Crystal	Space group	Theory	Calculated band gap [eV]
GaMg2NaO4	I-42m, no. 121	r2SCAN	3.79